Relaxed structures from a DFT study of these cases:
- the etch step (*Ge)(*GeH)2GeF + F2(g) → (*GeH)2GeF2 + *GeF (F2 breaking the Ge-Ge back bond) on Ge(110), with one H on each top Ge atom
- the etch step F2(g) → 2 F (together on the site's own Ge), with the surface's Ge-Ge (the named bond) and Ge-F parted, and Ge-F formed (the first reaction of F2 near the Ge-Ge back bond of (*Ge)(*GeH)2GeF) on Ge(110), with one H on each top Ge atom

They can include metastable forms, forms that only their symmetry keeps from distorting, and reference structures, such as a clean host or a free molecule. Many lattices were held, and may come from another functional. Learned potentials proposed many of the starting structures, and made any amorphous part.

A slab (3 F, 60 Ge and 23 H atoms), relaxed in r2SCAN+rVV10 with the first 24 atoms held:
86
Lattice="11.9997 0 0 0 11.3135 0 0 0 27.5" pbc="T T F"
H 2 0.518 6
H 6 0.518 6
H 10 0.518 6
H 0 3.724 6
H 4 3.724 6
H 8 3.724 6
H 2 6.175 6
H 6 6.175 6
H 10 6.175 6
H 0 9.381 6
H 4 9.381 6
H 8 9.381 6
Ge 2 1.414 7.253
Ge 6 1.414 7.253
Ge 10 1.414 7.253
Ge 0 2.828 7.253
Ge 4 2.828 7.253
Ge 8 2.828 7.253
Ge 2 7.071 7.253
Ge 6 7.071 7.253
Ge 10 7.071 7.253
Ge 0 8.485 7.253
Ge 4 8.485 7.253
Ge 8 8.485 7.253
Ge 2 0.001 9.238
Ge 10 0.001 9.238
Ge -0.001 4.244 9.236
Ge 3.999 4.246 9.237
Ge 7.999 4.247 9.236
Ge 1.998 5.658 9.238
Ge 5.999 5.659 9.24
Ge 10 5.658 9.238
Ge 0 9.901 9.237
Ge 3.998 9.899 9.237
Ge 8.001 9.899 9.237
Ge 6 11.309 9.229
Ge 2 1.413 11.236
Ge 6 1.415 11.215
Ge 9.999 1.413 11.236
Ge 0 2.832 11.233
Ge 3.999 2.832 11.235
Ge 8 2.832 11.233
Ge 2 7.066 11.236
Ge 6 7.064 11.242
Ge 10.002 7.066 11.235
Ge 0.001 8.488 11.234
Ge 3.999 8.484 11.233
Ge 8.001 8.483 11.234
Ge 2.002 0.003 13.234
Ge 9.998 0.002 13.234
Ge 0 4.239 13.236
Ge 4.001 4.237 13.242
Ge 8 4.238 13.238
Ge 1.999 5.657 13.237
Ge 6 5.657 13.249
Ge 10.002 5.659 13.237
Ge 0 9.9 13.235
Ge 3.995 9.89 13.237
Ge 8.005 9.888 13.238
Ge 6.001 11.293 13.19
Ge 6.003 1.459 15.122
Ge 1.994 1.418 15.223
Ge 10.01 1.418 15.222
Ge 0.002 2.815 15.217
Ge 3.982 2.815 15.239
Ge 8.023 2.817 15.231
Ge 2 7.088 15.212
Ge 5.998 7.086 15.228
Ge 9.996 7.087 15.214
Ge 4.001 8.476 15.225
Ge 7.996 8.475 15.226
Ge 11.998 8.472 15.212
F 6.01 0.315 16.495
H 1.982 0.505 16.473
H 10.014 0.511 16.475
H 0.001 3.719 16.474
H 4.015 3.72 16.492
H 7.995 3.726 16.482
H 1.983 6.177 16.463
H 5.998 6.175 16.481
H 10.01 6.174 16.465
H 3.993 9.388 16.472
H 8.004 9.388 16.473
H 11.998 9.378 16.468
F 6.013 1.989 18.16
F 5.997 3.107 19.057

A slab (3 F, 60 Ge and 23 H atoms), relaxed in r2SCAN+rVV10 with the first 24 atoms held:
86
Lattice="11.9997 0 0 0 11.3135 0 0 0 27.5" pbc="T T F"
H 2 0.518 6
H 6 0.518 6
H 10 0.518 6
H 0 3.724 6
H 4 3.724 6
H 8 3.724 6
H 2 6.175 6
H 6 6.175 6
H 10 6.175 6
H 0 9.381 6
H 4 9.381 6
H 8 9.381 6
Ge 2 1.414 7.253
Ge 6 1.414 7.253
Ge 10 1.414 7.253
Ge 0 2.828 7.253
Ge 4 2.828 7.253
Ge 8 2.828 7.253
Ge 2 7.071 7.253
Ge 6 7.071 7.253
Ge 10 7.071 7.253
Ge 0 8.485 7.253
Ge 4 8.485 7.253
Ge 8 8.485 7.253
Ge 1.998 0.005 9.241
Ge 10.002 0.005 9.241
Ge 0 4.24 9.238
Ge 3.997 4.242 9.248
Ge 8.003 4.242 9.247
Ge 1.996 5.658 9.239
Ge 6 5.652 9.236
Ge 10.004 5.658 9.239
Ge 0 9.902 9.237
Ge 3.992 9.897 9.237
Ge 8.008 9.897 9.237
Ge 6 11.297 9.209
Ge 1.999 1.415 11.24
Ge 6 1.426 11.168
Ge 10.001 1.415 11.24
Ge 0.001 2.838 11.243
Ge 1.984 7.062 11.239
Ge 6 7.061 11.231
Ge 10.017 7.062 11.239
Ge 0 8.509 11.246
Ge 3.99 8.467 11.224
Ge 8.011 8.468 11.224
Ge 3.995 2.831 11.255
Ge 8.006 2.832 11.255
Ge 6 11.17 13.021
Ge 2.015 0.021 13.249
Ge 9.987 0.023 13.25
Ge 1.999 5.655 13.243
Ge 6 5.665 13.238
Ge 10.002 5.655 13.243
Ge 3.962 9.854 13.239
Ge 8.04 9.856 13.239
Ge 0.002 4.229 13.257
Ge 4.01 4.241 13.262
Ge 7.991 4.242 13.262
Ge 0.001 9.929 13.252
F 5.997 1.012 14.409
Ge 2.035 1.421 15.249
Ge 9.967 1.423 15.25
Ge 0.002 2.778 15.228
Ge 1.989 7.093 15.22
Ge 6.002 7.076 15.227
Ge 10.012 7.092 15.22
Ge 0.001 8.49 15.216
Ge 4.002 8.46 15.239
Ge 8.001 8.46 15.238
Ge 3.841 3.057 15.402
Ge 8.158 3.056 15.401
Ge 6 2.494 16.418
H 3.281 4.147 16.353
H 8.716 4.147 16.353
H 2.025 0.499 16.49
H 9.976 0.501 16.491
H 0.003 3.695 16.476
H 6.001 6.145 16.464
H 1.96 6.204 16.484
H 10.042 6.204 16.484
H 0 9.386 16.478
H 4.006 9.396 16.468
H 7.997 9.396 16.468
F 5.998 0.892 17.114
F 6.001 3.447 17.898

A slab (3 F, 60 Ge and 23 H atoms), relaxed in r2SCAN+rVV10 with the first 24 atoms held:
86
Lattice="11.9997 0 0 0 11.3135 0 0 0 25" pbc="T T F"
H 2 0.518 6
H 6 0.518 6
H 10 0.518 6
H 0 3.724 6
H 4 3.724 6
H 8 3.724 6
H 2 6.175 6
H 6 6.175 6
H 10 6.175 6
H 0 9.381 6
H 4 9.381 6
H 8 9.381 6
Ge 2 1.414 7.253
Ge 6 1.414 7.253
Ge 10 1.414 7.253
Ge 0 2.828 7.253
Ge 4 2.828 7.253
Ge 8 2.828 7.253
Ge 2 7.071 7.253
Ge 6 7.071 7.253
Ge 10 7.071 7.253
Ge 0 8.485 7.253
Ge 4 8.485 7.253
Ge 8 8.485 7.253
Ge 1.998 0.004 9.241
Ge 10.001 0.004 9.24
Ge -0.001 4.238 9.24
Ge 3.997 4.245 9.247
Ge 8.001 4.243 9.247
Ge 1.993 5.657 9.239
Ge 5.999 5.654 9.237
Ge 10.004 5.656 9.239
Ge 0 9.901 9.24
Ge 3.993 9.896 9.239
Ge 8.006 9.896 9.24
Ge 6 11.301 9.213
Ge 2.001 1.417 11.239
Ge 6 1.428 11.176
Ge 10.001 1.417 11.238
Ge 0 2.839 11.249
Ge 1.983 7.06 11.241
Ge 6 7.061 11.235
Ge 10.017 7.061 11.241
Ge 0 8.506 11.247
Ge 3.989 8.465 11.226
Ge 8.011 8.465 11.226
Ge 3.996 2.836 11.255
Ge 8.005 2.835 11.256
Ge 5.998 11.165 13.025
Ge 2.014 0.021 13.245
Ge 9.984 0.021 13.244
Ge 1.999 5.658 13.247
Ge 6.001 5.67 13.245
Ge 10.002 5.661 13.249
Ge 3.958 9.85 13.241
Ge 0 9.931 13.247
Ge 8.038 9.851 13.24
Ge 0 4.233 13.263
Ge 4.01 4.247 13.262
Ge 7.994 4.248 13.261
F 6.003 0.982 14.433
Ge 2.034 1.417 15.247
Ge 9.968 1.417 15.247
Ge 0.001 2.777 15.231
Ge 1.988 7.098 15.224
Ge 6 7.079 15.237
Ge 10.013 7.101 15.227
Ge 0.002 8.499 15.213
Ge 4.002 8.465 15.248
Ge 7.999 8.466 15.247
Ge 3.838 3.056 15.396
Ge 8.165 3.056 15.393
H 8.72 4.144 16.349
Ge 6.002 2.514 16.406
H 3.281 4.144 16.351
H 2.023 0.494 16.488
H 9.975 0.494 16.487
H 0.001 3.689 16.482
H 6.001 6.149 16.474
H 1.948 6.21 16.489
H 10.053 6.211 16.49
H 0.004 9.398 16.473
H 4.003 9.403 16.476
H 7.996 9.405 16.474
F 6 0.936 17.15
F 6.006 3.527 17.846
